DFT results

1. LiSr2B5O10 in P21/m: r2SCAN with spin–orbit coupling spin splitting ΔEVB 0.00 meV, valence-band spin-splitting coefficient α 0.00 eV Å, spin splitting ΔCB 0.00 meV, CB spin-splitting coefficient α 0.00 eV Å